DFT (LDA) gives MoHf₃ (space group Immm) a density of states within about 0.2 eV of the Fermi energy of 0.977 states/eV per atom and an avg. Fermi velocity v_F of 3.846 10⁵ m/s.
r²SCAN+rVV10 predicts that TiNbAu (space group P4/nmm) (+1.6% uniaxial strain along [100]) has a density of states within about 0.2 eV of the Fermi energy of 0.852 states/eV per atom, a strain energy of 1.615 meV per atom and a σ_uniaxial (tensile > 0) of 2.049 GPa.
vdW-DF-C09 gives InAlPSb (space group R3m) (-3.6% biaxial strain in the (0001) plane) a density of states within about 0.2 eV of the Fermi energy of 0.151 states/eV per atom and an avg. Fermi velocity v_F of 4.222 10⁵ m/s.
SCAN predicts that ZnNb₃ (space group Pm-3m) (at the lattice parameters of Zr₃Zn) has a density of states within about 0.2 eV of the Fermi energy of 1.526 states/eV per atom and an avg. Fermi velocity v_F of 2.711 10⁵ m/s.